Calculated properties

When Al2 Mg2 S2 Se3 [No. 164] is calculated with HSEsol, the computed direct gap Eg,dir is 2.375 eV. When Rb1 S1 Tl1 [No. 156] is calculated with DD-r²SCANH, the computed direct gap Eg,dir is 2.734 eV. We ran DFT-HSE06 on Al1 As4 B3 [No. 160] (pressurized to 10 GPa) (remark: doubtful) and found that its computed direct gap Eg,dir is 1.792 eV. When rock-salt MgSe [Fm-3m] (at 1.5 GPa) is calculated with DFT-HSE06, the computed direct gap Eg,dir is 3.719 eV. Experimentally, MgSe (zinc blende, F-43m) at ambient pressure has a band gap of 4.05 eV (300 K).